Simulation summary

With PBEsol, we obtain for a Bi-on-Te substitution (Bi_Te) (site 3 of 6) in MgHg2Te3 (space group P3m1) (site fraction 1/18) (remark: doubtful) a net spin magnetic moment per cell of 0.468 μB and a maximum site-projected spin moment of 0.063 μB. Calculations on a neutral N self-interstitial (N_i) in Ta4Al2CN (space group P-3m1) (32-atom supercell, referenced to the pure elements) with MACE-MPA-0 (machine-learned potential) yield an energy of formation of -1.93 eV. With r2SCAN, we obtain for a N-on-O substitution (N_O) (next to 2 Ti) in Sr3NbTi2O9 (space group P-3m1) (site fraction 1/27) an a of 5.589 Å, a c of 6.856 Å, an average distance from the impurity site to the 2 nearest atoms of 1.879 Å and a change in average atomic volume of 0.226 %. With PBEsol, we obtain for a (1 0 0) slab of Au5BiS4 (space group P-1) (film 8.1 angstroms in thickness) a surface formation energy of 0.22 J m⁻². With HSE12s, we obtain for Ti8CuNi2Pt (space group I4/mmm) a calculated bandgap of 0.00 eV. Calculations on the (10-10) surface of Ca2MgIn6 (space group P-3m1) (11.1 Å film) with r2SCAN yield an average distance from each atom to its closest neighbor of 3.045 Å, a slab thickness d between the centres of the outermost atoms of 9.674 Å and a closest atom–atom distance of 2.933 Å. Calculations on Cu4Ge (space group P4/nbm) with PET-OMAD-S (machine-learned potential) (remark: doubtful: it relaxed to a cell whose proportions differ from the given one's by over 8%) yield a heat of formation of 0.13 eV per atom. Calculations on a Sb-on-Sn substitution (Sb_Sn) in TlSn2Br5 (space group Fmmm) (site fraction 1/8) with LDA (remark: doubtful: it includes the strain energy of another functional's geometry) yield a substitution energy of 1.88 eV. With LDA, we obtain for a neutral vacancy on the Mg sublattice (V_Mg) (site 1 of 2) in Mg2Zn4SSe5 (space group P3m1) (48-atom supercell, referenced to the pure elements) (remark: doubtful: it includes the strain energy of another functional's geometry) an energy of formation of 4.67 eV. Calculations on ordered TiTe2.5Se0.5 (space group Pm) with SCAN+rVV10 yield a DOS near EF (about ±0.4 eV) of 0.312 states/eV per atom. With PBEsol+DMFT, we obtain for a neutral vacancy on the Cr sublattice (V_Cr) (site 1 of 2) in Ag2Cr3TaS8 (space group P2/m) (simulation box of 28 atoms) (remark: not the ground state) a largest persistent d-electron local moment in the paramagnet of 3.061 μB and a maximum equal-time d-shell moment of 3.300 μB. Calculations on a Cd-on-Pd substitution (Cd_Pd) (site 3 of 4) in Pd20Te7 (space group R-3) (site fraction 1/20) with r2SCAN (remark: doubtful: the result may have an error that comes from the set-up or the analysis) yield an average distance from the impurity site to the 10 nearest atoms of 2.923 Å. Calculations on a Cd-on-Al substitution (Cd_Al) in YAlN2 (space group P-4m2) (site fraction 1/8) with PBEsol yield a substitution energy of 3.21 eV. Calculations on Ca2InBi5 (space group I4/mmm) with r2SCAN yield an a of 7.156 Å and a c of 9.401 Å. With r2SCAN, we obtain for the (101) surface of BaRuP (space group P4/nmm) (11.2 Å film) a DOS near EF (about ±0.2 eV) of 0.707 states/eV per atom. Calculations on Ru2Rh2Co (space group Immm) with r2SCAN yield a magnetization M of 0.33 μB/atom. Calculations on a (11-20) slab of Ti4RuAlN2 (space group P-6m2) (film 4.4 angstroms in thickness) with r2SCAN yield an average distance from each atom to its closest neighbor of 2.152 Å, a slab thickness d between the centres of the outermost atoms of 2.888 Å and a closest atom–atom distance of 1.926 Å. Calculations on a (1 0 0) slab of SrZn2AlSi (space group I4mm) (film 4.2 angstroms in thickness) with SG4 (remark: doubtful: it includes the strain energy of another functional's geometry) yield a surface formation energy of 1.04 J m⁻². With PBEsol, we obtain for a Pd-on-Mn substitution (Pd_Mn) in L10 PtMn (site fraction 1/16) (remark: not the ground state) a DOS near EF (about ±0.4 eV) of 0.708 states/eV per atom, a spin polarization near the Fermi level of 19.18 %, a net spin magnetic moment per cell of 63.54 μB and a maximum site-projected spin moment of 3.800 μB. Calculations on a neutral N vacancy (site 1 of 4) in InB3N4 (space group P3m1) (32-atom cell, from the pure elements) with PBEsol yield an energy of formation of -1.99 eV. With PBEsol, we obtain for the neutral N interstitial (N_i) in Hf5Cu3 (space group P4/mmm) (simulation box of 32 atoms) a DOS near EF (about ±0.4 eV) of 0.768 states/eV per atom. Calculations on a Sn-on-Al substitution (Sn_Al) (site 4 of 5) in InAl5As4Sb2 (space group P3m1) (site fraction 1/20) with HSE06 yield a calculated E_LUMO − E_HOMO of 0.000 eV. With AM05, we obtain for a neutral Fe-on-Zn antisite in TiFe4Zn (space group F-43m) (24-atom cell) (remark: doubtful) a DOS near EF (about ±0.4 eV) of 0.876 states/eV per atom, a spin polarization near the Fermi level of -13.48 %, a net spin magnetic moment per cell of 28.94 μB and a maximum site-projected spin moment of 2.861 μB. With HSE06, we obtain for a Te-on-I substitution (Te_I) in RaBiO2I (space group Cmcm) (site fraction 1/8) a calculated widest gap in the density of states around EF of 2.097 eV, a calculated E_LUMO − E_HOMO of 1.247 eV and a net spin magnetic moment per cell of 1 μB. With HISS+SOC, we obtain for a (1 1 0) slab of RuIrCuAl (space group P4mm) (film 10.1 angstroms in thickness) a DOS near EF (about ±0.2 eV) of 0.379 states/eV per atom. Calculations on CuSbSe (space group Pnma) with TASK (remark: doubtful: the gap is so narrow that the bands may be inverted) yield a hole effective mass (harmonic mean over directions) of 0.218 m_0. Calculations on a neutral Co-on-Ir antisite (next to 1 Co, 8 Ir and 3 Ni) in Ir6CoNi (space group C2/m) (32-atom cell) with PBEsol yield a mean radial displacement of the defect's first coordination shell (positive outward) of -0.026 Å and a maximum displacement of a host atom from its unrelaxed position of 0.036 Å. Calculations on a (1 1 0) slab of MoGaO3 (space group C2/c) (film 13.4 angstroms in thickness) with PBEsol (remark: not the ground state) yield an ionization potential of 4.07 eV. Calculations on a Ru-on-Ta substitution (Ru_Ta) (10-fold site) in Ta2Si (space group Pnma) (site fraction 1/16) with rev-vdW-DF2 yield a substitution energy of 0.57 eV. With MS-B86bl, we obtain for LaYPt2 (space group Amm2) a DOS near EF (about ±0.2 eV) of 0.661 states/eV per atom and a Fermi velocity averaged over the Fermi surface of 4.831 10⁵ m/s. Calculations on a Ti-on-W substitution (Ti_W) in D019 WCo3 (space group P63/mmc) (site fraction 1/6) with MS-PBEl (remark: doubtful: it includes the strain energy of another functional's geometry) yield a substitution energy of -1.26 eV. Calculations on the neutral Li interstitial (Li_i) in MgCdHg2Se4 (space group P3m1) (32-atom supercell, referenced to the pure elements) with PBEsol yield an energy of formation of -0.79 eV.